Simulation summary

wurtzite MgSe (space group P63mc), at 6 GPa by GW (G0W0@PBE) => theoretical minimum direct band gap 4.520 eV [experiment: MgSe (zinc blende, F-43m) at ambient pressure: band gap = 4.05 eV (300 K)]
YKSe2 (space group R-3m), same cell size and shape as KYS2 by PBE0@PBE => theoretical band gap 3.17 eV